Compound & System & Method & Remark & EFS^seg, bulk MoSi2 interstitial site to MoSi2 fracture surface (negative if bound) [eV] \\
\hline
interstitial N at the coincidence interface of tetragonal MoSi2(110) with Ru(0001) & one solute atom per 1.24 nm², matched at 7:19 surface cells, rotated by 4.2°, Ru strained by 1.6% and 1.3% & DFT (r2SCAN) & not checked against measurements; an idealized interface, with no sites tried inside the Ru; the conductor would break within itself first & -4.62 \\
interstitial C at the coincidence interface of tetragonal MoSi2(110) with Si-terminated 3C-SiC(111) & one solute atom per 0.71 nm², matched at 4:9 surface cells, rotated by 0.1°, SiC strained by -2% and -2.3% & DFT (r2SCAN) & not checked against measurements; an idealized interface, with no sites tried inside the SiC & -4.24 \\
interstitial C at the coincidence interface of tetragonal MoSi2(110) with Ta-terminated WC-type TaN(0001) & one solute atom per 0.71 nm², matched at 4:9 surface cells, rotated by 0.1°, TaN strained by 2.8% and 2.5% & DFT (r2SCAN) & not checked against measurements; an idealized interface, with no sites tried inside the TaN; a lower, rearranged form isn't counted; the host has moments that may be an artifact; the conductor would break within itself first & -4.33 \\